Calculated properties

monoclinic strontium metatantalate in C2/m, monoclinic, electrons
functional: HSE06 + spin-orbit coupling
maximum power factor per unit relaxation time (PF/τ) at 300 K: 13 ×10¹⁰ W/(m K² s)
maximum power factor per unit relaxation time (PF/τ) at 600 K: 34 ×10¹⁰ W/(m K² s)
maximum power factor per unit relaxation time (PF/τ) at 900 K: 44 ×10¹⁰ W/(m K² s)

monoclinic Mn1 Rh2 Se2 Te2 in C2/m, monoclinic, at 300 kelvin
functional: r²SCAN
frequency at 50% cumulative lattice thermal conductivity for 100 nm grains: 63 cm-1
frequency at 90% cumulative lattice thermal conductivity for 100 nm grains: 119 cm-1

tetragonal Ag2 Ca1 O12 V4 in P4/nbm, tetragonal, at 600 kelvin
functional: r²SCAN
cubic force at classical thermal amplitudes (% of harmonic): 22
four-phonon share of heat-carrying phonon scattering in per cent: 27
coherence contribution to lattice thermal conductivity in percent: 53

tetragonal Be2 Cu1 Ga1 Te4 in I-42m, tetragonal
functional: r2SCAN and r2SCAN+rVV10
static dielectric constant: 10.2

Cu2CdO4 in I41/a
functional: r2SCAN + spin-orbit coupling
remark: The undoped crystal's own electrons and holes change the coefficient by 10 μV/K or more up to 10¹⁹ per cm³ at 600 K and up to 10²⁰ at 900 K, and the second set's often at heavier doping and lower temperature too. Those values, of which some even have their sign reversed, hang on the gap, and on giving electrons and holes the same relaxation time. r2SCAN usually makes a gap too narrow. HSE06 gives these bands a gap of 1.76 eV
a-axis Seebeck coefficient αa (undoped, T = 300 K): -616 μV K⁻¹
a-axis Seebeck coefficient αa (undoped, T = 600 K): -394 μV K⁻¹
a-axis Seebeck coefficient αa (undoped, T = 900 K): -307 μV K⁻¹
c-axis Seebeck coefficient αc (undoped, T = 300 K): 494 μV K⁻¹
c-axis Seebeck coefficient αc (undoped, T = 600 K): 108 μV K⁻¹
c-axis Seebeck coefficient αc (undoped, T = 900 K): -39 μV K⁻¹

rhombohedral Fe1 Mg2 O6 Sb1 in R3, rhombohedral
functional: r2SCAN+U and HSE06
wavenumber of the most intense infrared band: 435 cm-1
integrated intensity of the strongest infrared absorption band: 1679 km/mol
total intensity of the IR-active modes: 7966 km/mol
highest polar longitudinal optical phonon frequency: 752 cm-1

tetragonal Ga1 Mo1 O6 Zr1 in P4_2nm, tetragonal
functional: HSE06
ion-clamped dielectric constant: 5.19
real part of the refractive index: 2.28
birefringence Δn: 0.108
R (below Eg): 0.152
electronic polarisability: 14.2 Å³ per formula unit

PtP2O7 in P21/c, at 300 K
functional: r²SCAN
κL,a: 6.8 W/m·K
phonon thermal conductivity along b: 6.7 W/m·K
κ_lat (c axis): 9.8 W/m·K